DFT results

HSE06 on r²SCAN+rVV10 geometries gives layered hexagonal GaN co-doped with 16.7 cat% Mg and 16.7 cat% Si, held flat (clamped to the wurtzite phase's (0001) plane at 0% biaxial strain, one quasi-random Ga32Mg8Si8N48 cell) (remark: not checked against measurements) a highest filled level relative to the wurtzite film's (aligned at the anions) of 0.22 eV and a lowest empty level relative to the wurtzite film's (aligned at the anions) of 0.16 eV.